Simulation summary

Fe2WCSn (P4/mmm), +2% biaxial (001) strain at constant perpendicular cell length
functional: mBEEF
average DOS within approximately ±0.2 eV of the Fermi level: 0.570 states/eV per atom
spin polarization P close to the Fermi level: -68.03 %
maximum atom-resolved spin moment: 2.251 μB

PtCoAl (C2/m)
functional: DFT-LDA
average DOS within approximately ±0.2 eV of the Fermi level: 0.995 states/eV per atom
spin polarization P close to the Fermi level: -59.37 %
maximum atom-resolved spin moment: 1.231 μB

MnFe3Co (I4mm)
functional: HSE06 hybrid DFT
average DOS within approximately ±0.2 eV of the Fermi level: 0.485 states/eV per atom
spin polarization P close to the Fermi level: -56.00 %
maximum atom-resolved spin moment: 3.407 μB

Mo2TaNbAs6 (Cm), at 12 GPa
functional: r2SCAN meta-GGA
average DOS within approximately ±0.2 eV of the Fermi level: 0.372 states/eV per atom

MnFe3PtNi (Pmm2)
functional: rev-vdW-DF2
remark: doubtful
average DOS within approximately ±0.2 eV of the Fermi level: 0.982 states/eV per atom
spin polarization P close to the Fermi level: -14.84 %
maximum atom-resolved spin moment: 2.553 μB

SbS (P63/mmc)
functional: DFT-LDA
average DOS within approximately ±0.2 eV of the Fermi level: 0.405 states/eV per atom
average electron speed at the Fermi level: 9.441 10⁵ m/s

Sr2In6Cd (P-3m1)
functional: OFR2
average DOS within approximately ±0.2 eV of the Fermi level: 0.446 states/eV per atom

Ti4Fe (I4/m)
functional: r2SCAN meta-GGA
average DOS within approximately ±0.2 eV of the Fermi level: 1.213 states/eV per atom